Simulation summary

Calculations on the reaction O-H* + O-Fe(C5H5)* → (O)2Fe* + CpH (later ligand exchange; following O-H* + FeCp2 → O-Fe(C5H5)* + CpH; the grafted Fe is bonded to one O and one OH of the surface) on amorphous SiO₂ surface bearing 4.1 OH groups per nm² (1.45 nm² cell) with ωB97M-V//r²SCAN+rVV10 (remark: not checked against measurements; its electronic state is in doubt; one patch of a glass that a learned potential made) yield an overall reaction energy to separated products, best site found of 0.93 eV.